We ran r²SCAN+rVV10 on the oxygen vacancy near the interface between amorphous Al2O3 and SnO(001) (site in the amorphous Al2O3 film, 0.8 Å off interface 2, CN = 2 (Al)) (remark: one site in one model; one charge is only metastable; the same calculation in HSE06 missed its lab check) and found that its transition level above valence band of SnO (+1/0) is -0.49 eV.